NaLi2Au3C6 (space group #155) / GGA-PBEsol / ΔH_f 0.31 eV per atom
La3Cu4P4 (space group Immm), neutral Cu vacancy (4-fold site), 33-atom cell / HISS / DOS near E_F (about ±0.4 eV) 0.274 states/eV per atom